Computed values

silicon substituted for carbon near the interface of SiO₂ with the (11-20) face of 4H-SiC, 0.3 Å into the 4H-SiC from interface 2, at a site bonded to 1 O + 3 Si by r2SCAN meta-GGA (remark: one site in one model; one charge is only metastable; includes a wider rearrangement of the stack; the same calculation in HSE06 missed its lab check) => transition level above valence band of 4H-SiC (0/-2) 2.91 eV